Simulation summary

[GGA-PBEsol] SnCSi6 (R3m), Bi substituting for Sn, 1 in 4: density of states within about 0.4 eV of the Fermi level = 0.183 states/eV per atom
[GGA-PBEsol] Ba1 Mn1 O6 Sr1 Zr1 (Pmmm) (remark: not the ground state): density of states within about 0.4 eV of the Fermi level = 0.109 states/eV per atom, spin polarisation near the Fermi level = 80.57 %, largest spin moment on one atom = 2.736 μB
[GGA-PBE] Al1 As1 Co2 La2 (P4mm): density of states within about 0.4 eV of the Fermi level = 0.787 states/eV per atom, spin polarisation near the Fermi level = 5.00 %, largest spin moment on one atom = 0.559 μB
[r2SCAN meta-GGA] Al1 Co1 (P-3m1): density of states within about 0.4 eV of the Fermi level = 0.623 states/eV per atom, spin polarisation near the Fermi level = -51.85 %, largest spin moment on one atom = 2.084 μB
[SCAN] L10 PdPt: density of states within about 0.4 eV of the Fermi level = 1.427 states/eV per atom, Drude plasma energy (mean over directions) = 7.941 eV, Drude plasma energy (in the basal plane) = 8.127 eV, Drude plasma energy (along c) = 7.557 eV, resistivity times mean free path, ρλ (mean over directions) = 4.216 10⁻¹⁶ Ω m², resistivity times mean free path, ρλ (in the basal plane) = 4.107 10⁻¹⁶ Ω m²
[rev-vdW-DF2] Al3 Ga6 In1 P12 Sb2 (C2): density of states within about 0.4 eV of the Fermi level = 0.139 states/eV per atom
[SCAN] Pd3Ni4Ge4Si (Fmm2), Zn substituting for Pd (site 1 of 2), 1 in 6: density of states within about 0.4 eV of the Fermi level = 0.441 states/eV per atom
[TPSS] Pt4 S2 Se3 Te3 (P3m1), Cl_S (site 1 of 2), 25% Cl substitution: density of states within about 0.4 eV of the Fermi level = 0.379 states/eV per atom
[optB88-vdW] CaIrSi3 (I4mm), In substituting for Si (5-fold site), 1 in 15: density of states within about 0.4 eV of the Fermi level = 0.348 states/eV per atom
[GGA-PBEsol] MoN (P3m1): density of states within about 0.4 eV of the Fermi level = 0.534 states/eV per atom
[GGA-PBEsol] Ag1 Cu3 Ni2 Sn2 (Pm), Ag_Sn (q = 0) (site 1 of 2), 32 atoms per supercell: density of states within about 0.4 eV of the Fermi level = 0.455 states/eV per atom
[rVV10] N3 Ta1 W2 (P-6m2), C_N (next to 6 W), site fraction 1/12: density of states within about 0.4 eV of the Fermi level = 0.427 states/eV per atom
[DFT-LDA] L12 ScAl3 (Pm-3m): density of states within about 0.4 eV of the Fermi level = 0.314 states/eV per atom
[GGA-PBEsol] Au1 Li2 P1 (P-3m1), V_Au (q = 0), 72-atom supercell, +1.2% in-plane biaxial strain, (0001)-oriented in the ordered crystal's frame: density of states within about 0.4 eV of the Fermi level = 0.087 states/eV per atom
[DFT-LDA] Sn5Si9 (Cm), Ga substituting for Si (site 4 of 9), 1 in 27: density of states within about 0.4 eV of the Fermi level = 0.094 states/eV per atom
[DFT-LDA] Nb1 S2 Se2 W1 (P3m1), Cr_W, site fraction 1/4 (remark: doubtful): density of states within about 0.4 eV of the Fermi level = 0.395 states/eV per atom
[SCAN] Ir1 Sn2 (Fm-3m), Cd_Sn, site fraction 1/16: density of states within about 0.4 eV of the Fermi level = 0.433 states/eV per atom
[GGA-PBEsol] Ti3CN2 (P-3m1), neutral Ti vacancy (next to 3 C and 3 N), 24-atom cell: density of states within about 0.4 eV of the Fermi level = 0.251 states/eV per atom
[rSCAN] antiperovskite Ti3InC: density of states within about 0.4 eV of the Fermi level = 0.666 states/eV per atom
[r2SCAN meta-GGA] C4 Nb3 Ti1 (Pm-3m): density of states within about 0.4 eV of the Fermi level = 0.331 states/eV per atom, energy of mixing from TiC and NbC in the Fm-3m structure = -19.13 meV/atom
[r2SCAN meta-GGA] Ag9 Au1 In1 Sn1 (P4mm), V_Ag (q = 0) (next to 8 Ag and 4 Au), 24 atoms per supercell: density of states within about 0.4 eV of the Fermi level = 0.299 states/eV per atom
[GGA-PBEsol] B1 S3 Sc1 (I-4m2), Be_B, site fraction 1/5 (remark: doubtful): density of states within about 0.4 eV of the Fermi level = 0.287 states/eV per atom
[revTPSS] C3 Nb1 Ta2 (P-3m1), Nb_Ta (q = 0), 24 atoms per supercell: density of states within about 0.4 eV of the Fermi level = 0.319 states/eV per atom
[RPBE] Ca1 Sr1 (Pmma): density of states within about 0.4 eV of the Fermi level = 1.353 states/eV per atom
[PBE+D3] Ge2Si4C (Cm), Ga substituting for Ge (next to 2 Ge and 2 Si), 8.33% Ga: density of states within about 0.4 eV of the Fermi level = 0.073 states/eV per atom
[GGA-PBE] Ge7 Pb1 (P3m1), Al_Ge (site 1 of 7), site fraction 1/28: density of states within about 0.4 eV of the Fermi level = 0.128 states/eV per atom
[RPBE] Nb1 Ru2 Sc1 Si2 (Pmn21): density of states within about 0.4 eV of the Fermi level = 0.579 states/eV per atom
[GGA-PBE] As1 Ga1 In1 Sb1 (R3m): density of states within about 0.4 eV of the Fermi level = 0.113 states/eV per atom
[SCAN] WC-type VN (P-6m2): density of states within about 0.4 eV of the Fermi level = 0.169 states/eV per atom
[r2SCAN meta-GGA] Ba2LaCu2TlO7 (Pmm2): density of states within about 0.4 eV of the Fermi level = 0.133 states/eV per atom
[GGA-PBEsol] C2 Si1 W1 (P3m1), V_C (q = 0) (next to 4 W), 32 atoms per supercell: density of states within about 0.4 eV of the Fermi level = 0.298 states/eV per atom
[GGA-PBE] As1 Ga3 Sb2 (P3m1), Ga_i (q = 0), 24 atoms per supercell: density of states within about 0.4 eV of the Fermi level = 0.125 states/eV per atom